First-principles data

Compound	Case	Theory	Remark	Result
amorphous 3:2:1 indium-gallium-zinc oxide	O atom (bonded to 1 In, 1 Ga and 1 Zn; 3.19 Å from the defect) at an O vacancy holding one H (charge -1; as H on metal; the missing O was bonded to 2 In and 2 Ga; nearest metals Ga at 1.6 Å, Ga at 1.7 Å, In at 2.5 Å, In at 2.9 Å and In at 3.5 Å)	r²SCAN	such values missed their lab check; a learned potential made the glass; metals trap two of the electrons, and in HSE06 such forms are almost never as stable as charge +1; includes a lasting rearrangement of the glass	quadrupole coupling C_Q of ¹⁷O 4.75 MHz; field-gradient asymmetry η 0.27
amorphous gallium-zinc oxide (5:1 Ga:Zn)	O atom (bonded to 3 Ga; 3.48 Å from the defect) at an O vacancy (charge +2; the missing O was bonded to 3 Ga; nearest metals Ga at 2.0 Å, Ga at 2.1 Å, Ga at 2.7 Å, Ga at 2.9 Å and Ga at 3.3 Å)	LAK on r2SCAN geometries	such values missed their lab check; a learned potential made the glass; includes a lasting rearrangement of the glass	quadrupole coupling C_Q of ¹⁷O 3.46 MHz
amorphous Ga-Zn oxide (Ga:Zn = 1:2)	O atom (bonded to 1 Ga and 2 Zn; 3.38 Å from the defect) at an O vacancy (charge 0; the missing O was bonded to 3 Ga; nearest metals Ga at 1.4 Å, Ga at 1.7 Å, Ga at 2.4 Å, Zn at 3.4 Å and Zn at 3.7 Å)	LAK on r2SCAN geometries	such values missed their lab check; a learned potential made the glass; includes a lasting rearrangement of the glass	quadrupole coupling C_Q of ¹⁷O 4.58 MHz
amorphous indium-gallium oxide (1:5 In:Ga)	O atom (bonded to 1 In and 2 Ga; 2.62 Å from the defect) at interstitial H (charge -1; as H on metal; nearest metals In at 1.8 Å, Ga at 2.5 Å, Ga at 2.7 Å, Ga at 2.9 Å and Ga at 3.0 Å)	r²SCAN	such values missed their lab check; a learned potential made the glass; usually not the lowest form at this charge	quadrupole coupling C_Q of ¹⁷O 5.44 MHz; field-gradient asymmetry η 0.61
amorphous 2:3:1 indium-gallium-zinc oxide	O atom (bonded to 1 In and 3 Ga at 1.88 to 2.30 Å), pristine structure from quench run 5	HSE06 on r2SCAN geometries	such values missed their lab check; a learned potential made the glass	quadrupole coupling C_Q of ¹⁷O -2.20 MHz
amorphous gallium-zinc oxide (1:1 Ga:Zn)	O atom (bonded to 3 Ga; 2.56 Å from the defect) at interstitial H (charge +1; as a hydroxyl; nearest metals Ga at 2.3 Å, Ga at 2.3 Å, Zn at 2.4 Å, Ga at 2.7 Å and Zn at 3.0 Å)	LAK on r2SCAN geometries	such values missed their lab check; a learned potential made the glass; includes a lasting rearrangement of the glass	quadrupole coupling C_Q of ¹⁷O 4.25 MHz
amorphous In-Zn oxide (In:Zn = 2:1)	O atom (bonded to 3 In and 1 Zn; 3.27 Å from the defect) at interstitial H (charge +1; as a hydroxyl; nearest metals In at 2.7 Å, In at 2.8 Å, Zn at 2.8 Å, In at 2.9 Å and In at 3.1 Å)	HSE06 on r2SCAN geometries	such values missed their lab check; a learned potential made the glass	quadrupole coupling C_Q of ¹⁷O -0.81 MHz
amorphous In-Ga-Zn oxide (In:Ga:Zn = 1:4:1)	O atom (bonded to 3 Ga; 2.67 Å from the defect) at an O vacancy (charge 0; the missing O was bonded to 3 Ga; nearest metals Ga at 1.5 Å, Ga at 1.6 Å, Ga at 2.6 Å, Ga at 3.5 Å and Zn at 3.5 Å)	r²SCAN	such values missed their lab check; a learned potential made the glass	quadrupole coupling C_Q of ¹⁷O 6.55 MHz; field-gradient asymmetry η 0.28